According to r2SCAN, Ca4AgZn4 (I4/mmm) has a cell volume per atom of 24.9 A^3/atom. At the PBE level, BeNiTmB (P2_12_12_1) shows a D_calc of 8.35 g/cm³, an E_hull (compound itself excluded from the hull) of 146 meV/atom and a D(EF) of 0.22 per eV per atom. According to r2SCAN, Mn2BaN2 (P-3m1) has a cell volume per atom of 14.8 A^3/atom. According to HSE06, on r2SCAN+rVV10's cells, Cs5S2Cl (P2_12_12_1) has a pressure coefficient dE_g/dp of the HSE06 bandgap of 243 meV per GPa and a volume deformation potential aV of the HSE06 gap of -3.51 eV.